Computed values

Q: What does DFT-r2SCAN give for tetragonal Nb3Si2 (space group P4/mbm)?
A: The density is 7.01 g/cm^3, the formation energy ΔEcp relative to the most competing phases is 16 meV per atom, the atomization energy per atom is 6.43 eV per atom and the DOS at EF is 0.66 per eV per atom.

Task: estimate the DFT-r2SCAN result for tetragonal Th2Pd2Sb (space group P4/mbm).
Answer: magnetic moment per atom 0.00 μB/atom

Q: What does DFT-r2SCAN give for an orthorhombic Tc3Fe13(031) slab (space group Amm2)?
A: The surface energy is 2.75 J/m2.

Q: What does DFT-r2SCAN give for Cr2Rh3 (space group I4/mmm)?
A: The largest local moment is 2.74 μB, the magnetization is 0.00 T, the magnitude of the spin polarization at the Fermi level is 0.00 % and the min(E_non-FM) − EFM is -235 meV per magnetic atom.